Computed values

amorphous TiO2 with 4.1 OH per nm², MoO2Br2 adsorbed, 1.46 nm² cell by transition-state theory on HSE06-D3(BJ)//r2SCAN+rVV10 (remark: not checked against measurements; one patch of a glass that a learned potential made) → Arrhenius activation energy of molecular desorption (250 °C) 1.21 eV, log10 of the rate constant of molecular desorption in s⁻¹ (150 °C) 4.1, log10 of the rate constant of molecular desorption in s⁻¹ (250 °C) 6.9, log10 of the rate constant of molecular desorption in s⁻¹ (350 °C) 8.7, log10 of the rate constant of molecular desorption in s⁻¹ (450 °C) 10.1